{"compound": "Ta15Rh40Ge8", "space_group": "Cm", "method": "revTPSS", "E_f [eV/atom]": -0.62}
{"compound": "Dy2AsSe", "space_group": "Pmmn", "method": "r²SCAN+rVV10", "E_f [eV/atom]": -2.02}
{"compound": "K2CuAsSe4", "space_group": "Fddd", "method": "DFT (r2SCAN)", "E_f [eV/atom]": -0.68}
{"compound": "Li2TmPd2", "space_group": "I4/mmm", "method": "DFT (r2SCAN)", "E_f [eV/atom]": -0.62}